AlLaNi (space group C2/m); r2SCAN; density of states within about 0.2 eV of the Fermi level 0.455 states/eV per atom
ordered Mg₀.₅Zn₀.₅Se₀.₂₅Te₀.₇₅ (space group P4̄m2); AK13; onset of strong absorption (10 per μm) 3.355 eV; reflectance at 589 nm 16.90 %; refractive index at 589 nm 2.396; extinction coefficient at 589 nm 0.000; refractive index at 193 nm 2.525; extinction coefficient at 193 nm 2.119
C₁₈H₁₄O₂Se₂ (space group P1̄), biaxially strained by +0.75% in the (010) plane; PBEsol+D3(BJ); theoretical smallest direct gap 1.028 eV
AgAu₂Sb (space group P4/mmm); PBEsol; bulk modulus 119 GPa
BrCl₂IPdRb₂ (space group Amm2); M08-SO; theoretical band gap 4.79 eV
AlMnSn (space group P4/nmm); PET-OMat-S (machine-learned potential); lowest optical phonon at the zone centre (negative if imaginary) 89.98 cm⁻¹
Ga₂GePbY₃ (space group Cm); LDA; density of states within about 0.2 eV of the Fermi level 0.614 states/eV per atom
Cl₆MgSi (space group R3̄); HSE06; theoretical band gap 4.49 eV